Crystal, Symmetry, Case, Theory, Result
Ta-Sn compound TaSn2, "Fddd, orthorhombic", -, r²SCAN, rms vibrational amplitude of tantalum along a single axis at T = 298 K 0.062 Å; rms vibrational amplitude of tin along a single axis at T = 298 K 0.094 Å
strontium platinum oxide (SrPt2O6), "P-31m, trigonal", -, r²SCAN, average Sr vibrational frequency ω_av 118 cm-1; average Pt vibrational frequency ω_av 193 cm-1; average O vibrational frequency ω_av 448 cm-1
strontium iron gallium oxide (Sr2FeGaO5), "Cmc21, orthorhombic", -, r2SCAN+U, rms vibrational amplitude of Sr in the a direction at 298 K 0.069 Å; square root of the b-axis mean-square displacement of Sr at 298 K 0.086 Å; square root of the c-axis mean-square displacement (MSD) of Sr at 298 K 0.089 Å; rms vibrational amplitude of Fe in the a direction at 298 K 0.075 Å; square root of the b-axis mean-square displacement of Fe at 298 K 0.077 Å; square root of the c-axis mean-square displacement (MSD) of Fe at 298 K 0.083 Å
calcium ruthenium oxide (Ca3RuO6), "R-3, rhombohedral", at T = 300 K, r²SCAN, heat-carrier mean free path (median) 49 nm; median v_g of heat-carrying phonons 3.2 km/s; median phonon lifetime (heat-carrying modes) 13 ps